According to DD-PBE0 on HSE06 geometries, Ti on Al's site next to interstitial H in wurtzite AlN (P63mc) (charge -1, spin 1/2, about Cs symmetry, nucleus: N with 3 Al at 1.85 to 1.87 Å and 1 Ti at 2.09 Å, 2.09 Å from the atom with the most spin) has an isotropic ¹⁴N hfcc of -2.62 MHz, a ¹⁴N anisotropic hyperfine constant b (A∥ = a + 2b) of 1.02 MHz, a ¹⁴N nuclear quadrupole coupling constant of 0.62 MHz and a spin density integrated over the atom's Voronoi cell of 0.020 electrons.

At the r2SCAN on HSE06 geometries level, Ni substituting for B (Ni(B)) in zinc-blende boron nitride (charge +1, spin 1, about Cs symmetry, nucleus: N with 4 B at 1.55 to 1.57 Å, 3.97 Å from the atom with the most spin, mean of 2 alike) (remark: in a test radical the isotropic part was over 25% off the all-electron value) shows an isotropic ¹⁴N hfcc of 2.58 MHz and a ¹⁴N anisotropic hyperfine constant b (A∥ = a + 2b) of 0.80 MHz.